Simulation summary

formula	space group	system	method	remark	result
monoclinic Sr<sub>3</sub>Pt<sub>7</sub>Au<sub>2</sub>	C2/m, No. 12	-	GGA-PBEsol	doubtful: it relaxed to a cell whose proportions differ from the given one's by over 8%	DOS near E<sub>F</sub> (about ±0.4 eV) 0.526 states/eV per atom
monoclinic Ga<sub>2</sub>AlB<sub>2</sub>As<sub>5</sub>	Cm, No. 8	-	HSE	-	a 19.76 Å; lattice constant b 3.731 Å; unit cell dimension c 5.297 Å; ρ 4.965 g/cc; average nearest-neighbor distance ⟨d<sub>NN</sub>⟩ 2.215 Å; conventional-cell β 105.5 degrees
monoclinic La<sub>8</sub>Sb<sub>3</sub>As<sub>2</sub>S<sub>3</sub>	C2/m, No. 12	-	GGA-PBEsol	-	transverse sound velocity v<sub>t</sub> of the polycrystalline aggregate 2.503 km/s; θ<sub>D</sub> from elastic constants 269.6 K
monoclinic InGa<sub>3</sub>Al<sub>2</sub>Sb<sub>6</sub>	C2, No. 5	neutral Ga antisite on the Al site (site 2 of 2), 36-atom cell, chemical potentials of the pure elements	LDA	doubtful: it includes the strain energy of another functional's geometry	defect formation energy 0.12 eV
V5CrPd2	P-4m2	-	rev-vdW-DF2	doubtful	volume 13.5 Å³/atom
tetragonal ordered Hg<sub>0.5</sub>Mg<sub>0.25</sub>Zn<sub>0.25</sub>Se	I-4, No. 82	-	GGA-PBEsol	-	hole effective mass (harmonic mean over directions) 0.121 m_0; G<sub>H</sub> 17.19 GPa; E<sub>VRH</sub> 46.58 GPa; highest Γ-point phonon frequency of the simulation cell 286.4 cm⁻¹; mixing energy relative to HgZnSe<sub>2</sub> and HgMgSe<sub>2</sub> in the I-42d structure 2.325 meV atom⁻¹; Poisson's ratio (Hill) 0.354
tetragonal LaIrRhSnP(100) surface	P4/nmm, No. 129	d<sub>slab</sub> = 8.2 Å	HSE12	-	computed VBM–CBM gap 0.00 eV
hexagonal CaNb<sub>6</sub>Sn<sub>6</sub>	P6/mmm, No. 191	Ga on the Sn site (site 1 of 3), 1 in every 12 substituted	r²SCAN+SOC	doubtful: it includes the strain energy of another functional's geometry	energy of substitution 0.37 eV
monoclinic Pd<sub>5</sub>Cd	C2/m, No. 12	-	GGA-PBEsol	-	volume 15.1 Å³/atom
orthorhombic Sr<sub>2</sub>Ag<sub>4</sub>GaSn<sub>3</sub>	C222, No. 21	Sb on the Sn site (4-fold site), 1 in every 9 substituted	HSE	doubtful: it includes the strain energy of another functional's geometry	energy of substitution -0.31 eV
tetragonal ordered In<sub>0.2</sub>Ga<sub>0.8</sub>P	I-4, No. 82	-	HSE	-	computed width of the largest electronic gap close to E<sub>F</sub> 2.326 eV; computed energy gap between occupied and unoccupied states 2.326 eV
HfNb7C6Si2	P3m1	-	SevenNet-l3i5 (machine-learned potential)	-	C<sub>44</sub> 132.3 GPa; Poisson's ratio (Hill) 0.279